First-principles data

At the r2SCAN+rVV10 level, the Fm-3m NaBr(110)/Ia-3 Sc2O3(110) interface shows a work of separation of 0.588 J m⁻², a shortest distance across the interface of 2.27 angstrom and a dipole potential step across the interface of 0.895 eV.

At the r2SCAN+rVV10 level, the C2/c Pd5B2(100)/P6_3/mmc LiO(11-20) interface (remark: this method failed a lab check: work of separation) shows a work of separation of 1.41 J m⁻².